Simulation summary

| Compound | Symmetry | Case | Method | Remark | Result |
|---|---|---|---|---|---|
| cubic InY3Br3 | Pm-3m | - | r²SCAN+rVV10 | - | volume 29.3 Å³ per atom |
| Mg4SbBr5 | C2/m | - | r²SCAN+rVV10 with independent particles and HSE06's gap, where absorption reaches 1 per μm | by direct transitions alone, 0.39 eV above the indirect gap | photon energy at which absorption reaches 1 per μm 1.35 eV |
| hexagonal La2RbF7 | P6_3/mmc | - | DFT-r2SCAN | - | volume 18.6 Å³ per atom |
| tetragonal TlNa3Se | I4/mmm | - | r²SCAN+rVV10 | - | volume 26.2 Å³ per atom |
| tetragonal TlHS | I4/m | - | DFT-HSE06 | - | volume 22.7 Å³ per atom |
| NaAu4Al4 | I422 | - | DFT-PBEsol | - | density 8.35 g/cm³; states at Fermi level 0.21 per eV per atom |
| tetragonal Ag3Zr2 | I4/mmm | non-spin-polarized | DFT-r2SCAN | - | density 8.67 g/cm³; cohesive energy 4.00 eV/atom; states at Fermi level 1.138 per eV per atom |
| orthorhombic ZnBeNa2P2 | Ibam | - | DFT-r2SCAN | - | electronic permittivity 7.23; lowest optical vibration at Γ 118 cm⁻¹; highest vibration at Γ, with the longitudinal shift 494 cm⁻¹ |
| KHoTi2O6 | Cmmm | - | DFT-HSE06 | 4f levels left out | calculated band gap 3.68 eV |
| Sr8Ni2GeSi | P-6m2 | - | DFT-r2SCAN | - | density 3.23 g/cm³; energy above competing phases 71 meV/atom; cohesive energy 2.95 eV/atom; states at Fermi level 0.83 per eV per atom |
| Cs2TeSe2 | Cmc21 | - | r²SCAN+rVV10 | - | energy above competing phases -58 meV/atom |
| Ta2N3 | P-4m2 | - | DFT-r2SCAN | - | magnetic moment 0.00 μB per atom |